Simulation summary

Task: estimate the r²SCAN result for Zr2Se [P4/nmm].
Answer: rigidity modulus 46.3 GPa, modulus of elasticity 119 GPa, Poisson's ratio ν 0.28, ρ 6.70 g/cc, incompressibility K 87.7 GPa and A_U 1.0

Q: What does r²SCAN give for Sr2Pd3CuAs4 [P-4m2]?
A: The rigidity modulus is 31.2 GPa, the modulus of elasticity is 84.0 GPa, the Poisson's ratio ν is 0.35, the ρ is 7.22 g/cc, the incompressibility K is 91.6 GPa and the A_U is 0.28.

Q: What does r²SCAN give for SrMg3Ag2 [P6/mmm]?
A: The rigidity modulus is 20.9 GPa, the modulus of elasticity is 54.0 GPa, the Poisson's ratio ν is 0.29, the ρ is 4.30 g/cc, the incompressibility K is 42.1 GPa and the A_U is 0.23.

Task: estimate the r²SCAN result for AgAu6Ga [Amm2].
Answer: rigidity modulus 15.3 GPa, modulus of elasticity 44.2 GPa, Poisson's ratio ν 0.45, ρ 16.3 g/cc, incompressibility K 136 GPa and A_U 1.4

Task: estimate the r2SCAN+rVV10 result for Ba7SnBi2O2 [I4/mmm].
Answer: rigidity modulus 23.4 GPa, modulus of elasticity 58.3 GPa, Poisson's ratio ν 0.25, ρ 6.07 g/cc, incompressibility K 38.2 GPa and A_U 0.07

Q: What does r2SCAN+rVV10 give for C18H10Cl8CuF4N2S2 [P-1]?
A: The rigidity modulus is 6.4 GPa, the modulus of elasticity is 16.6 GPa, the Poisson's ratio ν is 0.29, the ρ is 1.97 g/cc, the incompressibility K is 12.3 GPa and the A_U is 1.2.

Task: estimate the r²SCAN result for TiTa2Te4 [C2/m].
Answer: rigidity modulus 43.6 GPa, modulus of elasticity 109 GPa, Poisson's ratio ν 0.25, ρ 8.93 g/cc, incompressibility K 70.9 GPa and A_U 0.43

Task: estimate the r²SCAN result for V12Co3Ni [Pmmm].
Answer: rigidity modulus 115 GPa, modulus of elasticity 295 GPa, Poisson's ratio ν 0.28, ρ 7.13 g/cc, incompressibility K 225 GPa and A_U 0.28

Task: estimate the r2SCAN+rVV10 result for CdZnTeSe [Cc].
Answer: rigidity modulus 19.7 GPa, modulus of elasticity 52.6 GPa, Poisson's ratio ν 0.34, ρ 5.69 g/cc, incompressibility K 53.4 GPa and A_U 0.93

Task: estimate the r²SCAN result for Sr2Al2SiO7 [P21].
Answer: rigidity modulus 56.6 GPa, modulus of elasticity 144 GPa, Poisson's ratio ν 0.27, ρ 3.79 g/cc, incompressibility K 105 GPa and A_U 0.17

Q: What does r²SCAN give for Ti2O(PO4)2 [C2/m]?
A: The rigidity modulus is 63.9 GPa, the modulus of elasticity is 159 GPa, the Poisson's ratio ν is 0.25, the ρ is 3.36 g/cc, the incompressibility K is 86.9 GPa and the A_U is 1.3.

Q: What does r²SCAN give for Co2GaAl [Fm-3m]?
A: The rigidity modulus is 118 GPa, the modulus of elasticity is 289 GPa, the Poisson's ratio ν is 0.23, the ρ is 7.74 g/cc, the incompressibility K is 178 GPa and the A_U is 0.31.

Q: What does r²SCAN give for Ti5GaSb3 [P63/mcm]?
A: The rigidity modulus is 75.9 GPa, the modulus of elasticity is 189 GPa, the Poisson's ratio ν is 0.25, the ρ is 6.98 g/cc, the incompressibility K is 124 GPa and the A_U is 0.08.

Q: What does r²SCAN give for La3Sc5O12 [Ia-3d]?
A: The rigidity modulus is 62.6 GPa, the modulus of elasticity is 163 GPa, the Poisson's ratio ν is 0.30, the ρ is 4.86 g/cc, the incompressibility K is 135 GPa and the A_U is 0.07.

Q: What does r²SCAN give for Sr2LaAg6 [P6/mmm]?
A: The rigidity modulus is 16.9 GPa, the modulus of elasticity is 45.3 GPa, the Poisson's ratio ν is 0.34, the ρ is 6.83 g/cc, the incompressibility K is 43.2 GPa and the A_U is 0.46.

Q: What does r²SCAN give for LaIn7 [Fm-3m]?
A: The rigidity modulus is 16.8 GPa, the modulus of elasticity is 44.8 GPa, the Poisson's ratio ν is 0.34, the ρ is 7.21 g/cc, the incompressibility K is 46.2 GPa and the A_U is 0.36.

Q: What does r²SCAN give for tungsten dinitride (WN2) [Fd-3m]?
A: The rigidity modulus is 28.2 GPa, the modulus of elasticity is 78.9 GPa, the Poisson's ratio ν is 0.40, the ρ is 4.58 g/cc, the incompressibility K is 131 GPa and the A_U is 0.25.
Experiment gives WN2 (hexagonal) a density of 7700 kg/m³.

Task: estimate the r2SCAN+rVV10 result for RbTaI6 [F-43m].
Answer: rigidity modulus 4.9 GPa, modulus of elasticity 12.9 GPa, Poisson's ratio ν 0.32, ρ 4.73 g/cc, incompressibility K 11.7 GPa and A_U 1.7

Q: What does r²SCAN give for ilmenite cadmium titanate?
A: The rigidity modulus is 56.7 GPa, the modulus of elasticity is 153 GPa, the Poisson's ratio ν is 0.35, the ρ is 5.85 g/cc, the incompressibility K is 167 GPa and the A_U is 0.95.
In experiments on CdTiO3 (R-3), the density is 5.8 g/cm³ (ilmenite). In experiments on CdTiO3 (perovskite, Pnma), the shear modulus is 98 GPa (isotropic aggregate value). In experiments on CdTiO3 (phase not stated), the bulk modulus is 214 GPa.

Q: What does r²SCAN give for UMn4Al8 [I4/mmm]?
A: The rigidity modulus is 81.1 GPa, the modulus of elasticity is 192 GPa, the Poisson's ratio ν is 0.18, the ρ is 5.52 g/cc, the incompressibility K is 101 GPa and the A_U is 0.26.
In experiments on UMn4Al8 (I4/mmm), the density is 5.6 g/cm³ (ThMn12 type, X-ray density).

Q: What does r2SCAN+rVV10 give for Ta2IrSe6 [C2/m]?
A: The rigidity modulus is 22.7 GPa, the modulus of elasticity is 57.4 GPa, the Poisson's ratio ν is 0.27, the ρ is 8.49 g/cc, the incompressibility K is 33.8 GPa and the A_U is 5.6.

Q: What does r²SCAN give for TiAu4 [I4/m]?
A: The rigidity modulus is 43.8 GPa, the modulus of elasticity is 120 GPa, the Poisson's ratio ν is 0.37, the ρ is 16.3 g/cc, the incompressibility K is 158 GPa and the A_U is 0.92.

Q: What does r²SCAN give for CaY2ScAs4 [P2/m]?
A: The rigidity modulus is 39.3 GPa, the modulus of elasticity is 100 GPa, the Poisson's ratio ν is 0.27, the ρ is 4.87 g/cc, the incompressibility K is 73.6 GPa and the A_U is 1.1.

Q: What does r²SCAN give for FeCoAl2 [I4/mmm]?
A: The rigidity modulus is 111 GPa, the modulus of elasticity is 269 GPa, the Poisson's ratio ν is 0.22, the ρ is 5.88 g/cc, the incompressibility K is 156 GPa and the A_U is 0.38.